- monoclinic HfO$_2$ in P2$_1$/c, Mg$_{Hf}$–Nb$_{Hf}$ pair, charge 0, spin 1/2, about C1 symmetry, nucleus: Hf with 7 O at 2.03 to 2.23 Å, 2.17 Å from the atom with the most spin: DD-PBE0 on HSE06 geometries (remark: this charge is never the stable one; the isotropic part lacks core polarization) A$_{iso}$(¹⁷⁷Hf) -18.6 MHz, ¹⁷⁷Hf anisotropic hyperfine parameter b (A∥ = a + 2b) -0.81 MHz
- Hf1 O4 Zr1 in Pc, Ga$_{Hf}$–Si$_{Hf}$ pair, polar orthorhombic phase, Hf and Zr in alternate (001) planes, charge 0, spin 1/2, about C1 symmetry, nucleus: Hf with 7 O at 2.10 to 2.27 Å, 3.61 Å from the atom with the most spin: HSE06 (remark: a lower, rearranged state exists; the isotropic part lacks core polarization) A$_{iso}$(¹⁷⁷Hf) -7.89 MHz, ¹⁷⁷Hf anisotropic hyperfine parameter b (A∥ = a + 2b) 0.35 MHz